BCuHgSe4Zn (space group C2, monoclinic) by r2SCAN meta-GGA → a-axis lattice constant 8.022 Å, lattice parameter b 10.43 Å, cell length c 5.669 Å, mass per unit volume 6.496 g/cm³, average nearest-neighbor distance ⟨dNN⟩ 2.245 Å, mean interatomic distance between mercury and its 4 nearest neighbouring atoms 2.694 Å
C8La (space group P6/mmm, hexagonal) by r2SCAN meta-GGA → a-axis lattice constant 4.983 Å, cell length c 4.732 Å, mass per unit volume 3.835 g/cm³, average nearest-neighbor distance ⟨dNN⟩ 1.580 Å, shortest interatomic contact 1.431 Å
rock-salt GaN (space group Fm-3m), Be substituting for Ga, 1 in 27 by r2SCAN meta-GGA → a-axis lattice constant 4.215 Å, relative change in volume per atom -0.101 %
Pt2Al (space group Pnma), Pd substituting for Pt (site 2 of 2), 6.25% Pd by r2SCAN meta-GGA → a-axis lattice constant 5.415 Å, lattice parameter b 4.078 Å, cell length c 7.920 Å, average distance from the dopant site to its 13 nearest neighbors 2.797 Å, relative change in volume per atom -0.116 %
HfSe6Te2Zr3 (space group Cm, monoclinic), selenium-site bromine (BrSe) (site 4 of 6), 1 in 24 by r²SCAN+D3(BJ) → a-axis lattice constant 26.46 Å, lattice parameter b 3.825 Å, cell length c 6.619 Å, average distance from the dopant site to its 3 nearest neighbors 2.841 Å, relative change in volume per atom -0.025 %
FeKO6Ti2 (space group C2/c, monoclinic) by r2SCAN meta-GGA (remark: not the ground state) → a-axis lattice constant 9.244 Å, lattice parameter b 11.53 Å, cell length c 6.217 Å
AgBr4Cl2CuRb2 (space group I4/mmm, tetragonal) by DFT (PBEsol) → a-axis lattice constant 7.337 Å, cell length c 10.15 Å
AlMn8Zr3 (space group P3m1, trigonal) by DFT (PBEsol) → a-axis lattice constant 4.799 Å, cell length c 7.968 Å